First-principles data

C2Cl4N3P (space group Cmcm), at 1.5 GPa by LDA (remark: doubtful) → electron effective mass 2.89 electron masses
CaGeF6 (space group P-31c) by HSE06 → electron effective mass 0.65 electron masses
strontium lanthanum tin oxide (SrLa2SnO6) (space group R3) by PBEsol → electron effective mass 0.54 electron masses
Pb2AlTaO6 (space group Fm-3m) by WC → electron effective mass 0.26 electron masses
Na2SrSiSe4 (space group I-42m) by PBEsol → electron effective mass 0.22 electron masses
wurtzite LiBr (space group P63mc), at 4.5 GPa by r2SCAN → electron effective mass 0.40 electron masses
barium lanthanum magnesium sulfide (BaLa2MgS5) (space group I4/mcm) by PBEsol → electron effective mass 0.46 electron masses
silver rhenium oxide (AgReO4) (space group I41cd) by MVS (remark: doubtful: the result may have an error that comes from the set-up or the analysis) → electron effective mass 6.16 electron masses
pyrite-type GeN2 (space group Pa-3) by LDA → electron effective mass 0.52 electron masses
beryllium cadmium mercury selenide (BeCdHgSe3) (space group P3m1), -1% biaxial strain in the (0001) plane by GLLB-SC → electron effective mass 0.09 electron masses
gallium niobium oxide (GaNbO4) (space group C2/m), -0.75% uniaxial strain along [100] by r2SCAN → electron effective mass 1.72 electron masses
KLiCrO4 (space group I-4) by HSE06 → electron effective mass 3.96 electron masses
K2NiF4-type Ca2GeO4, +0.75% biaxial strain in the (001) plane by LDA → electron effective mass 0.46 electron masses
C8H7SbO2 (space group P21) by r2SCAN → electron effective mass 2.01 electron masses
C10H10Br2N2 (space group P-1), at 3 GPa by rVV10 → electron effective mass 2.00 electron masses
calcium aluminum bismuth oxide (Ca2AlBiO6) (space group I4/m) by PBEsol → electron effective mass 0.37 electron masses